DFT results

At the PBE0-D3(BJ)//ωB97X-D3(BJ) level, the gas-phase dissociation CH3CCl3 → CH3CCl2 + Cl (parent molecule: 1,1,1-trichloroethane) (remark: not checked against measurements) shows a dissociation energy at 0 K of 3.00 eV.

At the B2GP-PLYP-D3(BJ)//ωB97X-D3(BJ) level, the gas-phase dissociation Zr(CH2SiMe3)Cl3 → Zr(CH2SiMe3)Cl2 + Cl (remark: not checked against measurements) shows a dissociation energy at 0 K of 5.18 eV.

According to B2GP-PLYP-D3(BJ)//ωB97X-D3(BJ), the gas-phase bond fission of OsH$_{3}$ yielding OsH$_{2}$ + H (remark: not checked against measurements) has a dissociation energy at 0 K of 2.93 eV.

At the PBE0-D3(BJ)//ωB97X-D3(BJ) level, the gas-phase dissociation n-Si4H10 → Si2H5 + Si2H5 (parent molecule: tetrasilane) (remark: not checked against measurements) shows a dissociation energy at 0 K of 3.08 eV.